Compound & Space group & Case & Theory & Remark & Result \\
\hline
SrPd2CdAl & I-4m2 & - & PET-OMat-S (machine-learned potential) & - & min. optical phonon freq. at Γ (imag. as negative) 66.17 cm-1 \\
CuGe4Se3Te2 & I4mm & - & MACE-MPA-0 (machine-learned potential) & - & min. optical phonon freq. at Γ (imag. as negative) -97.49 cm-1 \\
CoCu4In7 & Cmm2 & - & MACE-MPA-0 (machine-learned potential) & - & min. optical phonon freq. at Γ (imag. as negative) 35.28 cm-1 \\
Hg4Zn2Se5Te & P3m1 & - & Stillinger-Weber (force field) & - & min. optical phonon freq. at Γ (imag. as negative) 22.37 cm-1 \\
V2Nb2C3 & C2/m & - & PET-MAD-S 1.6 (machine-learned potential) & - & min. optical phonon freq. at Γ (imag. as negative) 164.8 cm-1 \\
KAgTlAlS4 & I-4 & - & PET-OMat-S (machine-learned potential) & - & min. optical phonon freq. at Γ (imag. as negative) 40.96 cm-1 \\
C6H5ClN2 & P-1 & - & rVV10 & - & min. optical phonon freq. at Γ (imag. as negative) 42.02 cm-1 \\
C8H6F3NO & P-1 & at 1.5 GPa & PET-OMat-S+D3(BJ) (machine-learned potential) & - & min. optical phonon freq. at Γ (imag. as negative) 53.23 cm-1 \\
TaW2Pt & Fm-3m & - & BEEF-vdW & - & min. optical phonon freq. at Γ (imag. as negative) 73.39 cm-1 \\
Sc4RuAg3 & P4/mmm & - & PET-OMat-S (machine-learned potential) & - & min. optical phonon freq. at Γ (imag. as negative) 57.78 cm-1 \\
TiW2Al2 & P4/mbm & - & hybrid DFT (HSE06) & - & min. optical phonon freq. at Γ (imag. as negative) 76.59 cm-1 \\
Ag2LiSbSe4 & I-42m & - & PET-OMAD-S+D3(BJ) (machine-learned potential) & - & min. optical phonon freq. at Γ (imag. as negative) 26.48 cm-1 \\
AgAuIn3 & P2/m & - & MACE-MPA-0 (machine-learned potential) & - & min. optical phonon freq. at Γ (imag. as negative) 12.22 cm-1 \\
CrZn3 & I4/mmm & - & PET-OMat-S (machine-learned potential) & - & min. optical phonon freq. at Γ (imag. as negative) 102.0 cm-1 \\
Rb2LiNF6 & Fm-3m & - & DFT (LDA) & - & min. optical phonon freq. at Γ (imag. as negative) -270.8 cm-1; mean clamped-ion dielectric constant 3.147; zero-frequency electronic refractive index (directional average) 1.774; birefringence (ne − no) 0.000 \\
Rb2SrSn2Te4 & C2/m & - & MACE-MPA-0 (machine-learned potential) & - & min. optical phonon freq. at Γ (imag. as negative) 23.89 cm-1 \\
Ga3AlN3P & R3m & - & DFT (PBEsol) & - & min. optical phonon freq. at Γ (imag. as negative) 150.6 cm-1 \\
Ag3Cu2NiBi2 & R3m & - & SevenNet-l3i5 (machine-learned potential) & - & min. optical phonon freq. at Γ (imag. as negative) -29.41 cm-1 \\
Ni7Cu2 & C2/m & - & MACE-MPA-0 (machine-learned potential) & - & min. optical phonon freq. at Γ (imag. as negative) 156.2 cm-1 \\
ordered Sn0.25Si0.75O2 & C2 & +4.5% (001) biaxial strain, out-of-plane dimension fixed & DFT (PBEsol) & doubtful: the cells may differ in a second way, such as a distortion that only some of them made, so their differences needn't come from the stated change & min. optical phonon freq. at Γ (imag. as negative) 36.71 cm-1 \\
Ti3Ru3GeSi2 & P-62m & - & SevenNet-0 (machine-learned potential) & - & min. optical phonon freq. at Γ (imag. as negative) 75.76 cm-1 \\
TaMo2N3 & R32 & - & hybrid DFT (HSE06) & - & min. optical phonon freq. at Γ (imag. as negative) 167.1 cm-1 \\
Ge3ZnS4 & R-3m & - & PET-MAD-S 1.6 (machine-learned potential) & - & min. optical phonon freq. at Γ (imag. as negative) -117.3 cm-1 \\
Ta3Tl2S6 & R32 & - & PET-MAD-S 1.6 (machine-learned potential) & - & min. optical phonon freq. at Γ (imag. as negative) 28.83 cm-1 \\
CS2 & P4_2/mnm & - & rVV10 & - & min. optical phonon freq. at Γ (imag. as negative) 54.93 cm-1 \\
Hf2SnO & Cc & - & hybrid DFT (HSE06) & - & min. optical phonon freq. at Γ (imag. as negative) 70.17 cm-1 \\
Nb5Se2 & I4/mmm & - & GFN1-xTB (tight binding) & doubtful: it relaxed to a cell whose proportions differ from the given one's by over 8% & min. optical phonon freq. at Γ (imag. as negative) 52.33 cm-1 \\
Nb2NiSb & P2_1/m & - & PET-OMat-S (machine-learned potential) & - & min. optical phonon freq. at Γ (imag. as negative) 68.88 cm-1 \\
Cd2ScPd3 & P4/mmm & - & PET-OMat-S (machine-learned potential) & - & min. optical phonon freq. at Γ (imag. as negative) 78.84 cm-1 \\
CuInGe2O6 & R3 & - & MACE-MPA-0 (machine-learned potential) & - & min. optical phonon freq. at Γ (imag. as negative) 86.75 cm-1 \\
Y3AsS & P2_1/m & - & PET-MAD-S 1.6 (machine-learned potential) & - & min. optical phonon freq. at Γ (imag. as negative) 72.74 cm-1 \\
MnPd2Co3 & C2/m & - & hybrid DFT (HSE06) & - & min. optical phonon freq. at Γ (imag. as negative) 107.1 cm-1 \\